First-principles data

Q: What does WC give for SrCaSe2S2 [Pnc2] (remark: doubtful: it includes the strain energy of another functional's geometry)?
A: The formation energy per atom is -1.4 eV per atom.

Q: What does HSE06 give for ordered Mg$_{0.25}$Zn$_{0.5}$Hg$_{0.25}$S$_{0.25}$Te$_{0.75}$ [Amm2]?
A: The formation energy per atom is -0.6 eV per atom.

Task: estimate the PET-OMat-S (machine-learned potential) result for V4ZnAlC2 [P-6m2].
Answer: formation energy per atom -0.5 eV per atom

Task: estimate the PBEsol result for Hg2STe [I-42d].
Answer: formation energy per atom -0.2 eV per atom

Task: estimate the MACE-MPA-0 (machine-learned potential) result for LaB4C4 [P-6m2].
Answer: formation energy per atom -0.2 eV per atom

Q: What does PBEsol give for CoCrMn$_{7}$ [Fmm2]?
A: The formation energy per atom is 0.0 eV per atom.

Q: What does PET-OMat-S (machine-learned potential) give for a sheet of ordered Hf$_{0.5}$Zr$_{0.5}$VSe$_{4}$ [C2/m] (1 layer) (remark: doubtful: it includes the strain energy of another functional's geometry)?
A: The formation energy per atom is -1.0 eV per atom.

Q: What does r²SCAN give for SnZnRh [F$\bar{4}$3m]?
A: The formation energy per atom is -0.3 eV per atom.